Task: estimate the r²SCAN+rVV10 result for PbCO3 (lead(II) carbonate) [R3m] (gap: own, wavelength: 589, thickness: 500).
Answer: birefringence (λ = 589 nm) 0.297 and Abbe number (νd) 21.9
In the lab, PbCO3 (cerussite, Pnma) shows a size of the birefringence of 0.274 (single crystal, at 589 nm).